1. F-43m ZnTe with [Br_Te] = 1.1×10²¹ cm⁻³ (6.25% of Te sites), periodic array of neutral dopants, at the undoped r2SCAN+rVV10 lattice, no spin-orbit coupling: r2SCAN meta-GGA (remark: the same calculation in HSE06 missed its lab check; the band is ill-defined at some k-points; the mass is rough, as the band is strongly mixed; the sampled k-points may miss some valleys) conduction-electron optical mass m_opt 0.315 m0, unscreened plasma frequency 2.20 eV